Crystal; Symmetry; Case; Theory; Theoretical minimum vertical band gap [eV]
TeSMo2O12; I4mm, No. 107; -; GGA-PBEsol; 1.124
WCu2S4; -; 2D sheet, uniaxial ΔL/L0 = +2% along the in-plane direction orthogonal to a shortest lattice vector; HSE06; 2.913
InAl7N4P4; Cm, No. 8; -; GGA-PBEsol; 0.313
ordered K0.5Li0.5S; P63/mmc, No. 194; -; LDA; 0.610
Al4GaYN6; Cm, No. 8; in the unit cell of ScGaAl4N6; HSE06; 4.587
ordered In0.5Sc0.5N; P-4m2, No. 115; (001) biaxial strain, ε∥ = +1%, ε⊥ = 0; GW (G0W0 from PBE); 2.632
As2STe2; R3m; -; GW (G0W0 from PBE); 0.370
GeSi3O8; P3; +2.4% biaxial strain in the (0001) plane, other dimensions held; PBE0@PBE; 7.356